Calculated properties

| Formula | Space group | Case | Theory | Remark | Dipolar hyperfine constant T for ⁴⁷Ti (A∥ = a_iso + 2T) [MHz] |
|---|---|---|---|---|---|
| rutile TiO2 | P42/mnm | W on Ti's site, charge 0, spin 1, about Cs symmetry, nucleus: Ti with 6 O at 1.99 to 2.06 Å, with the most spin | DFT-HSE06 | hardly checked against measurements for such a metal; the orbital term is left out, and may be large | 7.05 |
| hafnia | Pca21 | pair made of a titanium dopant on a hafnium site and a fluorine dopant on an oxygen site (TiHf–FO), charge -1, spin 1, on the O site with 3 Hf at a mean 2.10 Å, about C1 symmetry, nucleus: Ti with 6 O at 2.16 to 2.39 Å and 1 F at 2.20 Å, part of the defect and with the most spin | DD-PBE0 on HSE06 geometries | transition-metal guests' couplings missed their lab check; the electron may be partly the host's own; the orbital term is left out, and may be large | -2.38 |